DFT results

Al4 As1 In8 P10 Sb1 (Cm)
functional: SCAN
remark: doubtful: it includes the strain energy of another functional's geometry
energy of mixing from In4Al2P5As and In4Al2P5Sb in the Pm structure: 1.133 meV/atom